compound; space group; case; theory; remark; result
Sc–Hg pair (neutral atoms, isolated); -; pair potential normalized to the Coulomb repulsion of the bare nuclei, lowest electronic state obtained; scalar-relativistic r2SCAN; not checked against measurements; "screening function φ(0.7 Å) 0.0211; screening function φ(0.8 Å) 0.0143; screening function φ(0.9 Å) 0.00995; screening function φ(1 Å) 0.00705; screening function φ(1.1 Å) 0.00506; screening function φ(1.2 Å) 0.00366"
monoclinic (P21/c) ZrO2 with Ga on 6.25% of the cation sites and compensating vacancies on 1.56% of the O sites; -; clamped to the polar phase's (001) plane at +2% biaxial strain, in its own lowest orientation, one quasi-random Zr30Ga2O63 cell; r2SCAN+rVV10; not checked against measurements; "shortest pseudocubic lattice parameter 5.143 angstrom; pseudocubic lattice parameter b_pc, with a_pc ≤ b_pc ≤ c_pc 5.152 angstrom; longest pseudocubic axis 5.366 angstrom"
BS(g) + e⁻ → B⁻(g) + S(g); -; -; PBE0-D3(BJ)//ωB97X-D3(BJ); not checked against measurements; 0 K thermochemical threshold energy 5.45 eV
one Ir atom on free-standing pristine monolayer h-BN, at 6% biaxial tension; -; where it lands, in a periodic sheet of 72 atoms; HSE06+rVV10 on r2SCAN+rVV10 geometries; -; "HOMO energy referenced to vacuum at the atom-bearing face -5.72 eV; E_LUMO − E_vac (atom side) -3.41 eV"
gaseous MoMeCl2; -; name: dichloro(methyl)molybdenum; binary-encounter-Bethe (BEB) theory on Hartree-Fock orbitals with an ωB97M-V threshold; "not checked against measurements; Hartree-Fock's electronic state may differ from DFT's"; "⟨σ_ion v⟩ for Maxwellian electrons at kT_e = 2 eV 2.9e-16 m³/s; ⟨σ_ion v⟩ for Maxwellian electrons at kT_e = 3 eV 2.5e-15 m³/s; ⟨σ_ion v⟩ for Maxwellian electrons at kT_e = 5 eV 1.8e-14 m³/s; ⟨σ_ion v⟩ for Maxwellian electrons at kT_e = 10 eV 9.4e-14 m³/s"
Si0.5Ge0.5(100)(2×1) with two H per dimer (one on each atom); -; "etch step (*Si)Si(OH)3 + H2O(g) + H2O(g) → *SiH + H2O(g) + Si(OH)4(g) (H2O breaking the last Si-Si back bond, with a second H2O as the proton's relay; once the site has reacted with 2 H2O), 1.22 nm² cell, at the silicon atom that initially has bonds of 1.63, 1.64 and 1.65 Å to oxygen and 2.36 Å to silicon and loses the 2.36 Å bond"; rev-vdW-DF2//r2SCAN+rVV10; "not checked against measurements; may include the relief of strain in an etched pit; one random arrangement of the alloy"; "overall reaction energy (isolated reactants to isolated products) -0.98 eV; reaction energy from separated reactants to adsorbed products -1.71 eV; desorption energy E_des of both gas-phase products 0.73 eV"
amorphous Ga-Zn mixed oxide with a molar Ga-to-Zn ratio of 5:1; -; "H atom (neighbours Ga at 1.68 Å (which has 4 O), Ga at 1.86 Å (3 O); nearest O at 2.48 and 2.60 Å) at an O vacancy holding one H (charge 0; as H on metal; the missing O was bonded to 3 Ga; nearest metals Ga at 1.5 Å, Ga at 1.8 Å, Ga at 2.1 Å, Ga at 3.2 Å and Ga at 3.7 Å)"; DFT-r2SCAN; "a learned potential made the glass; this form is never the stable one in HSE06"; s-like net spin within the atom's PAW radius 0.053 electrons
α-cristobalite SiO2(101) slab with single (Q3) silanols at a coverage of 4.9 nm⁻²; -; Hf atom (bonded to 4 O, and to O of the surface) of intact adsorbed Hf(OEt)4, 0.61 nm⁻² coverage; HSE06 ΔSCF on r2SCAN+rVV10 geometries; "its lab check passed, but had no case like this; its calibration, in a metal, may not carry over; at best metastable, as a reacted form is lower; less sure for a transition metal in a compound"; Hf 4f7/2 binding energy (referenced to the vacuum level of the adsorbate-free surface, calibrated to one measured line) 21.55 eV
KC8; Fddd; r2SCAN structure, axes a < b < c; DFT-r2SCAN; -; "(ρ₀λ)_a, constant mean free path 13.7 ×10⁻¹⁶ Ω m²; ρλ along the b axis at constant λ 13.8 ×10⁻¹⁶ Ω m²; product of bulk resistivity and electron mean free path for current along c, with constant mean free path 187 ×10⁻¹⁶ Ω m²; resistivity-mean free path product ρλ in the constant-λ approximation (from the orientationally averaged conductivity) 19.9 ×10⁻¹⁶ Ω m²"
cubic CaF2; Fm-3m, cubic; C1 (fluorite) structure, fully relaxed tensile deformation in the [110] direction; DFT-r2SCAN; past the first instability in r2SCAN; "true stress at 27.5% tensile strain 12.8 GPa; true stress at 30% tensile strain 12.7 GPa; true stress at 32.5% tensile strain 12.4 GPa"
the gas-phase dissociative electron attachment e⁻ + VO(OiPr)3 → VO(OiPr)2 + OiPr⁻; -; -; ωB97M-V//ωB97X-D3(BJ); not checked against measurements; 0 K thermochemical threshold energy 1.82 eV
gaseous SiMe3(OCH2CF3); -; -; PBE0-D3(BJ); -; "dipole moment 2.28 D; E(HOMO) -8.05 eV; calculated ε_LUMO − ε_HOMO 7.75 eV; ZPVE 417.8 kJ mol⁻¹; S° at T = 298 K 471 J/(mol K); harmonic IR peak position of the most intense band 1188 1/cm"
alpha-Al2O3; R-3c; C on Al's site, charge +2, spin 1/2, about C1 symmetry, nucleus: Al with 6 O at 1.85 to 1.97 Å, 3.36 Å from the atom with the most spin; DD-PBE0 on HSE06 geometries; -; "²⁷Al quadrupolar coupling constant 2.01 MHz; net unpaired spin inside the atomic Voronoi polyhedron -0.001 electrons"
Cu2O(100) with a bridging OH density of 5.6 nm⁻², as a model of the native oxide on Cu; -; "reaction [C5H7O2]* + Ru(tmm)(CO)3 → [C5H7O2]Ru(tmm)(CO)2* + CO (Ru(tmm)(CO)3 = tricarbonyl(trimethylenemethane)ruthenium) at a full inhibitor layer of acetylacetone (enol) (bound by Hacac + OH* → C5H7O2* + H2O; 2.8 per nm²), supercell area 1.43 nm², p_gas = 10 Pa"; transition-state theory on r2SCAN+rVV10; "not checked against measurements; an unconfirmed saddle; with estimated vibrations"; "Arrhenius activation energy of the reaction from the adsorbed state at 250 °C 2.16 eV; log10 of the frequency factor for reaction of the adsorbed molecule in s⁻¹ at 250 °C 12.4; common logarithm of the forward reaction rate coefficient (per second, from the adsorbed state) at 250 °C -8.5; log10 of the reverse rate constant in s⁻¹ at 250 °C 4.7; log10 of the reaction probability at 250 °C -23.1"
amorphous HfO2; -; one Ne atom; rev-vdW-DF2 on r2SCAN+rVV10 geometries; "not checked against measurements; a learned potential made the glass; in some cells the gas only turns or shifts at the saddle, or a lower path may be missing"; median permeation activation energy E_P (5 cells, maximum along the most favorable pathway through the glass, measured from the free gas) 3.09 eV
polar orthorhombic (Pca2_1) Hf0.5Zr0.5O2, Y on 3.12% of cation sites, Ga on 3.12% of cation sites, compensating O vacancies on 1.56% of O sites; -; cell and ions relaxed to zero stress, single Hf15Zr15YGaO63 SQS cell; DFT (LDA); not checked against measurements; "polycrystalline bulk modulus in the Hill approximation 226 GPa; shear modulus (Voigt–Reuss–Hill average) 102 GPa"
stack of two antiparallel PtS2 monolayers slipping from the AbC AcB to the AbC BaC stacking sequence; -; anion positions in capital letters, lowest atomic plane first; HSE06-D3(BJ) on r2SCAN+rVV10 geometries; not checked against measurements; "change in electrostatic potential difference across the slab (vacuum above minus vacuum below) -183.7 mV; switchable 2D sheet polarization (half the size of the change in dipole per area normal to the plane) 0.813 pC/m"
CH3CH(CH3)NCHCHNC(CH2)CH3 adsorbed on Ni-terminated δ-Ni2Si(100) (axes b < a < c); -; -; optB88-vdW//rev-vdW-DF2; the same calculation in rev-vdW-DF2 missed its lab check on binding energies; "ΔG_ads (harmonic approximation, 200 °C, 10 Pa) -1.30 eV; ΔG_ads (harmonic approximation, 300 °C, 10 Pa) -0.95 eV; ΔG_ads (harmonic approximation, 400 °C, 10 Pa) -0.60 eV"
Si-doped polar orthorhombic (Pca2_1) HfO2 with Si on 6.25% of the cation sites and uncompensated vacancies on 1.56% of the O sites; -; cell and ions relaxed to zero stress, single Hf30Si2O63 SQS cell; r2SCAN+rVV10; -; "mean Bader net atomic charge on silicon 3.30 e; mean Bader net atomic charge on hafnium 2.69 e; mean Bader net atomic charge on oxygen -1.38 e"
a shorted capacitor of monoclinic (P21/c) Hf0.5Zr0.5O2 (001) between Ti-ended TiN(111) electrodes; -; 8 cation planes thick, ordered alloy, clamped to the polar phase's lattice, twofold axis a along the polar phase's long axis, rock-salt TiN strained to fit the film, abrupt single-domain model; PBEsol with a finer k-mesh on r2SCAN+rVV10 geometries; "not checked against measurements; the reference film became distorted at an interface"; excess energy over the otherwise identical capacitor with a polar film 0 meV per formula unit
the reaction CH3C(CH2)O* → CH3CO* + CH2* on Cu(111); -; -; rev-vdW-DF2; this method missed its lab check; intrinsic activation energy of the surface step, from the adsorbed reactant 1.59 eV
gas-phase reaction MgCp2 + NH3 → MgCp(NH2) + CpH; -; -; PBE0-D3(BJ); "not checked against measurements; the saddle lies below the separated products; the barrier from the reactants' complex may be much higher"; "ΔH‡ (298 K), one step, relative to separated reactants 75.5 kJ mol⁻¹; activation entropy ΔS‡ at 298 K and 1 bar, elementary step, referenced to the isolated reactants -126 J/(mol K)"
the reaction HCOOH* → HCO* + OH* on Ru(10-15); -; -; optB88-vdW//rev-vdW-DF2; not checked against measurements; energy of reaction with all species adsorbed separately -0.97 eV
Si–O bond-breaking reaction of water with Si(OSiH3)2(OH)-OSiH3 (a cluster mimicking SiO2) promoted by aqueous ethane-1,2-diamine; -; explicit solvation by 3 further H2O, 1 mol dm⁻³ etchant, by an associative mechanism; PBE0-D3(BJ)/SMD//B3LYP-D4; this method missed its lab check; "effective activation Gibbs energy at 25 °C (maximum rise above the lowest preceding minimum, reactants included) 52.4 kJ mol⁻¹; log10(k_Eyring/s⁻¹) per bond at 25 °C with 1 mol/L etchant 3.6"
HfF4 (100) surface; -; reaction Hf(NMe2)* + F* + Ga(NMe2)3(g) → Hf(NMe2)2* + GaF(NMe2)2(g) at a top Hf atom (originally bonded to 6 F), A = 1.52 nm² per surface cell; HSE06-D3(BJ)//r2SCAN+rVV10; "not checked against measurements; a state may be metastable"; reaction energy of the ligand's uptake 0.31 eV
Si36N22C28H54 model of a-SiCN:H at 39 at% H; -; reaction Si-N + HF → Si-F + H-N of one molecule with one Si-N bond, one typical scissile bond (1.72 Å), attack at Si bearing 3 N and 1 C, leaving-group N attached to 1 H and 2 Si at 118° and 128° to the scissile bond; r2SCAN on r2SCAN+rVV10 geometries; "barely checked against measurements; the glass is a bond-switching model; other bonds change too; probably about 0.2 eV too low, to judge by coupled cluster on molecules; the highest of 3 saddles; a higher saddle may lie on the way"; "ΔE‡ (relative to the separated gas molecule and glass) 0.79 eV; activation energy E_a from the lowest-energy pre-reaction state at the bond 1.05 eV"
bare W(110); -; "surface W atom (bonded to 10 W, and to C of the adsorbate; level with the adsorbate-free surface's top heavy atom) beside intact adsorbed acetic acid, coverage 0.88 per nm²"; RPBE ΔSCF on r2SCAN+rVV10 geometries; "its lab check passed, but had no case like this; at best metastable, as a reacted form is lower"; "W 4f7/2 binding energy (referenced to the Fermi level, calibrated to one measured line) 31.12 eV; XPS chemical shift of W 4f7/2 from the substrate component -0.27 eV"
wet-etch step in which aqueous HF cleaves the Si-Si bond of the SiH(GeH3)(SiH3)-SiH3 cluster representing SiGe; -; explicit solvation by 3 further H2O, 1 mol dm⁻³ etchant, by an associative mechanism; LC-ωPBE-D3(BJ)/SMD//B3LYP-D4; "this method missed its lab check; the change with temperature is unreliable"; log10(k_Eyring/s⁻¹) per bond at 80 °C with 1 mol/L etchant -8.2
O-deficient, Sb-doped monoclinic Hf0.5Zr0.5O2 (P21/c), 6.25% of cation sites holding Sb and 1.56% of O sites empty for charge neutrality; -; cell and ions relaxed to zero stress, single Hf15Zr15Sb2O63 SQS cell; r2SCAN+rVV10; -; "density ρ 7.868 g/cm³; ω_eff of the polar phonons 334 1/cm"
cubic CoSi; P2_13, cubic; unsupported (111) film with a thickness of 0.76 nm, made, [1-21] transport at 300 K, 12 atomic planes, top and bottom surfaces differ, upper one terminated by Co and cut 0.71 Å above the nearest underlying Si plane; PBEsol on rescaled r2SCAN geometries; "not checked against measurements; functionals differ widely on its moments"; "ballistic conductance per unit width 2.79 G₀/nm; G_ballistic/A 0.285 ×10¹⁵ S/m²; Sharvin conductance per unit area relative to the bulk value 3.71; conductivity normalised by its bulk value at the same constant τ 2.34; percentage of ballistic conductance carried by majority-spin electrons 35 %"
TaN; P-6m2; interstitial C, another low site, C takes a site of N and pushes that atom out, C next to 1 N, host N displaced off the lattice sites, 0.61 Å from the nearest ideal N site; DFT-r2SCAN; -; "Bader charge on C -0.36 e; Bader atomic volume of carbon 7.3 Å^3"
wz-AlN with a cation-site B concentration of 8.33%; -; (0001) growth plane, -1% biaxial strain, disorder represented by a single quasi-random Al44B4N48 supercell; HSE06 on r2SCAN+rVV10 geometries; this method missed its lab check; calculated band gap (counting any defect levels) 5.88 eV